Computed values

We ran PBEsol on cubic boron monoarsenide (at 3 GPa) and found that its reciprocal of the direction-averaged inverse hole effective mass is 0.231 m_e.